{"compound": "SiGe", "space_group": "P-6m2", "system": "(0001) biaxial strain, ε = -0.8%", "method": "DFT-PBE", "elastic strain energy [meV atom⁻¹]": 1.716, "mean in-plane normal stress in the tension-positive convention [GPa]": -1.583}